Q: What does DFT-PBE give for hcp Na (remark: without LO-TO splitting)?
A: The highest zone-center phonon frequency is 129 cm-1.

Task: estimate the DFT (LDA) result for tetragonal AsIn₂P [P-4m2] (remark: without LO-TO splitting).
Answer: highest zone-center phonon frequency 304 cm-1

Q: What does PET-OMat-S (machine-learned potential) give for orthorhombic AlAs₂Ga₂N [Imm2] (remark: without LO-TO splitting)?
A: The highest zone-center phonon frequency is 449 cm-1.

Q: What does DFT-PBE give for dhcp Al [P63/mmc] (+3% biaxial strain in the (0001) plane) (remark: without LO-TO splitting)?
A: The highest zone-center phonon frequency is 330 cm-1.